First-principles data

HSE06, on the structure from r2SCAN predicts that tetragonal indium(I) tetrafluoroborate in I-42m has an ε_∞ (HSE06) of 2.24. HSE06, on the structure from r2SCAN predicts that trigonal calcium magnesium nitride in P-3m1 has an ε_∞ (HSE06) of 4.93. HSE06, on the structure from r2SCAN gives orthorhombic Hf2SnO6 in Pbcn an ε_∞ (HSE06) of 4.05. HSE06, on the structure from r2SCAN predicts that BeB2S4 in I-4 has an ε_∞ (HSE06) of 5.83.